Computed values

Q: What does HSE06 hybrid DFT give for Sn-site Ga in ordered CaSn₀.₅Ge₀.₅Te₂ in P2/m (1 out of 4) (remark: doubtful: a missing or small moment may come from starting with too little spin, or none)?
A: The computed largest energy gap near the Fermi level is 1.273 eV and the computed energy gap between occupied and unoccupied states is 0.000 eV.

Q: What does r2SCAN meta-GGA give for AcLaTl₂Te₄ in P2/m?
A: The computed electronic band gap is 1.47 eV.

Q: What does DFT (PBEsol) give for a neutral As-on-Tl antisite (next to 1 Ag, 1 As, 6 Se and 2 Tl) in AgTl2AsSe4 in P1 (32-atom cell, from the pure elements)?
A: The formation energy E_f is 1.28 eV.

Task: estimate the BEEF-vdW result for Ta₃Cu₂AuZn₆ in Cmmm.
Answer: average volume per atom 15.4 Å³ per atom

Task: estimate the r2SCAN meta-GGA result for neutral Se on the P site in a sheet of ZnPSeS₂ (calculated in a cell of 30 atoms).
Answer: vertical height h between the lowest and highest atoms 3.523 Å

Task: estimate the r2SCAN meta-GGA result for a neutral Y-on-Mg antisite (site 1 of 2) in CaMg6Y in P-6m2 (48-atom cell).
Answer: electronic density of states near the Fermi level (within about 0.4 eV) 0.659 states/eV per atom

Task: estimate the PET-OMAD-S (machine-learned potential) result for a neutral Kr interstitial in Mg3Si2 in P4/mbm (40-atom cell, Si-rich).
Answer: formation energy E_f 4.03 eV

Q: What does r2SCAN meta-GGA give for ordered Sn₀.₅Ge₀.₅Te₀.₅S₁.₅ in P1?
A: The ΔHf is -0.33 eV atom⁻¹.

Task: estimate the DFT (PBEsol) result for BaSnNb2O8 in C2/m (remark: without LO-TO splitting).
Answer: highest optical phonon frequency at Γ 892 cm⁻¹

Q: What does WC give for a (0001) thin film of Co (film thickness ~10 Å)?
A: The magnetic moment per atom is 1.60 μB/atom.

Task: estimate the r2SCAN meta-GGA result for the Nb₂RuTe₄(110) surface in C2/m (t_film = 10.6 Å).
Answer: surface energy per unit area 0.67 J m-2

Q: What does HSE06 hybrid DFT give for Ni-site Ag in ScNi₂Zn₁₀ in P-1 (1 out of 4)?
A: The electronic density of states near the Fermi level (within about 0.4 eV) is 0.338 states/eV per atom.

Q: What does HSE06 hybrid DFT give for a neutral Pt-site vacancy in CoPtNiSi₃ in R3m (calculated in a cell of 24 atoms)?
A: The electronic density of states near the Fermi level (within about 0.4 eV) is 0.366 states/eV per atom.

Q: What does HSE06 hybrid DFT give for the Pt₃Ga(101) surface in I4/mcm (t_film = 11.2 Å)?
A: The electronic density of states near the Fermi level (within about 0.2 eV) is 0.432 states/eV per atom.

Task: estimate the BEEF-vdW result for MoCrPt₁₄ in P4/mmm.
Answer: electronic density of states near the Fermi level (within about 0.4 eV) 1.134 states/eV per atom, spin polarization near the Fermi level 15.15 % and maximum local spin moment 2.706 μ_B

Q: What does DFT (PBEsol) give for ordered Cs₀.₂₅Rb₀.₇₅GdSe₂ in R-3m?
A: The direction-averaged hole mass mh (harmonic mean) is 0.384 m_0, the shear modulus (VRH average) is 22.31 GPa, the Hill Young's modulus EH is 55.87 GPa, the single-crystal elastic constant C11 is 69.66 GPa, the single-crystal elastic constant C12 is 19.53 GPa and the single-crystal elastic constant C13 is 23.07 GPa.

Q: What does N12 give for the (100) surface of Ti8In in I4/mmm (17.7 Å film)?
A: The electronic density of states near the Fermi level (within about 0.2 eV) is 1.589 states/eV per atom.

Task: estimate the PET-MAD-S 1.6 (machine-learned potential) result for Sb-site Sn in Mo₅Sb₄ in I4/m (1 out of 12).
Answer: energy of substitution 0.25 eV

Q: What does DFT (PBEsol) give for O-site F in Li₆UO₆ in R-3m (1 out of 24)?
A: The energy of substitution is -0.56 eV.

Q: What does mTASK give for B1 CdSe?
A: The computed largest energy gap near the Fermi level is 0.560 eV and the computed energy gap between occupied and unoccupied states is 0.560 eV.
In the lab, CdSe (hexagonal (α)) shows a band gap of 1.7 eV (direct).

Task: estimate the r2SCAN meta-GGA result for a neutral O interstitial in PbZrO₃ in Imma (30-atom cell, μi = μi(pure element)).
Answer: formation energy E_f 2.85 eV

Q: What does HSE06 hybrid DFT give for ScPtZn in P-62m?
A: The electronic density of states near the Fermi level (within about 0.4 eV) is 0.555 states/eV per atom, the shear modulus (VRH average) is 23.45 GPa, the Hill Young's modulus EH is 66.13 GPa, the single-crystal elastic constant C11 is 161.5 GPa, the single-crystal elastic constant C12 is 113.5 GPa and the single-crystal elastic constant C13 is 111.5 GPa.

Q: What does HSE06 hybrid DFT give for the Ti₅FeN₆(010) surface in C2/m (t_film = 4.5 Å) (remark: not the ground state)?
A: The computed electronic band gap is 0.00 eV.

Q: What does DFT (PBEsol) give for the Ti₄MnRh₃(110) surface in P4/mmm (t_film = 4.2 Å)?
A: The electronic density of states near the Fermi level (within about 0.2 eV) is 0.907 states/eV per atom.